Computed values

Compound, Symmetry, Case, Functional, Result
monoclinic CaNi2F6, C2/m, -, r2SCAN meta-GGA, max. atomic spin moment ms 1.756 μB; median energy of optical transitions 13.36 eV
trigonal Ga2B4As3Sb3, P3m1, "neutral arsenic monovacancy (next to 1 B), 36-atom cell", r2SCAN meta-GGA, max. atomic spin moment ms 0.323 μB